clean (2 × 1) Si(001) surface, band of the bend of SiH bonded to three Si (2 modes per cell) at the reacting site after the step SiH4(g) → SiH3* + H* (at neighbouring atoms of two dimers in one row (bare Si and bare Ge)), supercell cross-section 2.4 nm² by r2SCAN+rVV10 (remark: the product may have lower forms) -> harmonic wavenumber (intensity-weighted mean) 623 cm-1, harmonic wavenumber with D in place of H 458 cm-1
a-SiO2 terminated by OH at an areal density of 4.1 nm⁻², band of the skeletal bend at Si bonded to C and three O (the lower in wavenumber of 2 such; 2 modes per cell) at the reacting site after the step O-H* + SiPh(OMe)3 → O-SiPh(OMe)2* + MeOH, supercell cross-section 1.5 nm² by PBEsol (remark: such values missed their lab check in r2SCAN+rVV10; one small patch, and a learned potential made the glass; the product may have lower forms; less sure, as it couples to atoms that were held) -> harmonic wavenumber (intensity-weighted mean) 471 cm-1